DFT results

1. β-Si3N4 (No. 176), Ta at an interstitial site (Ta_i), charge -2, spin 1/2, about C1 symmetry, nucleus: N with 3 Si at 1.73 to 1.74 Å, 3.4 Å from the atom with the most spin: PBEsol on HSE06 geometries (remark: a lower, rearranged state exists) a_iso(¹⁴N) 3.14 MHz, ¹⁴N anisotropic hyperfine constant b (A∥ = a + 2b) 0.61 MHz, ¹⁴N nuclear quadrupole coupling constant -2.22 MHz, Voronoi spin population of the atom 0.025 electrons
2. hexagonal GaN, N-Al pair (N_i–Al_Ga), charge 0, spin 1/2, about C1 symmetry, nucleus: N with 1 N at 1.36 Å, 2 Ga at 1.89 to 1.95 Å and 1 Al at 2.15 Å, part of the defect, 1.36 Å from the atom with the most spin: DD-PBE0 on HSE06 geometries a_iso(¹⁴N) 5.68 MHz, ¹⁴N anisotropic hyperfine constant b (A∥ = a + 2b) 14.7 MHz, ¹⁴N nuclear quadrupole coupling constant -4.35 MHz, Voronoi spin population of the atom 0.260 electrons